At the PBEsol ΔSCF on r²SCAN+rVV10 geometries level, an Al atom (bonded to 3 C, and to 3 Mo of the surface) of intact adsorbed AlEt3 on pristine Mo(110) (at a coverage of 0.89/nm²) (remark: its lab check passed, but had no case like this; its calibration, in a metal, may not carry over; at best metastable, as a reacted form is lower) shows an Al 2p3/2 binding energy (referenced to the Fermi level, calibrated to one measured line) of 71.98 eV.
According to RPBE ΔSCF on r²SCAN+rVV10 geometries, a surface Al atom (bonded to 8 Al, and to O of the adsorbate; 0.3 Å above the adsorbate-free surface's top heavy atom; one of 2 alike) beside intact adsorbed acetic acid on pristine Al(111) (at a coverage of 0.91/nm²) (remark: its lab check passed, but had no case like this) has an Al 2p3/2 binding energy (referenced to the Fermi level, calibrated to one measured line) of 72.92 eV and a XPS chemical shift of Al 2p3/2 from the substrate component of 0.27 eV.
At the HSE06 ΔSCF on r²SCAN+rVV10 geometries level, an Al atom (in C2H6Al; bonded to 2 C, and to 2 O of the surface) of the adsorbed product of the step O-SiMe3* + AlMe3 → O-AlMe2* + SiMe4 (earlier: SiMe3(NMe2) binds at O-H and loses NMe2 as HNMe2) on hydroxylated α-Al2O3(0001), with 15.3 bridging OH per nm² (coverage 0.73 per nm²) (remark: its lab check passed, but had no case like this; its calibration, in a metal, may not carry over; the product may have lower forms) shows an Al 2p3/2 core ionization energy (relative to the vacuum level of the surface with no adsorbate, calibrated using one experimental peak) of 77.16 eV.
According to PBEsol ΔSCF on r²SCAN+rVV10 geometries, a surface Al atom (bonded to 3 N, and to Cl of the adsorbate; 1.7 Å below the adsorbate-free surface's top heavy atom) beside reacted HCl (split into Cl (on Al) and H (on F)) on AlN(0001) slab with three F adatoms per four first-layer Al atoms (at a coverage of 1.00/nm²) (remark: its lab check passed, but had no case like this; the slab has an unscreened polarization field; the slab's own field lowers the top's lines by roughly 0.55 eV against the substrate's; its calibration, in a metal, may not carry over; other products may be lower) has an Al 2p3/2 core ionization energy (relative to the vacuum level of the surface with no adsorbate, calibrated using one experimental peak) of 80.05 eV.
At the PBEsol ΔSCF on r²SCAN+rVV10 geometries level, a surface Al atom (bonded to 6 Ru and 3 Al, and to F of the adsorbate; 0.1 Å above the adsorbate-free surface's top heavy atom) beside adsorbed atomic F on clean (110)-oriented RuAl surface (at a coverage of 1.00/nm²) (remark: its lab check passed, but had no case like this; its calibration, in a metal, may not carry over) shows an Al 2p3/2 binding energy (referenced to the Fermi level, calibrated to one measured line) of 72.34 eV.
At the RPBE ΔSCF on r²SCAN+rVV10 geometries level, a surface Al atom (bonded to 6 Ni and 3 Al, and to Cl of the adsorbate; 0.1 Å above the adsorbate-free surface's top heavy atom) beside intact adsorbed MoOCl4 on clean (110)-oriented NiAl surface (at a coverage of 1.08/nm²) (remark: its lab check passed, but had no case like this; may be in another magnetic state; its calibration, in a metal, may not carry over; at best metastable, as a reacted form is lower) shows an Al 2p3/2 binding energy (referenced to the Fermi level, calibrated to one measured line) of 72.86 eV.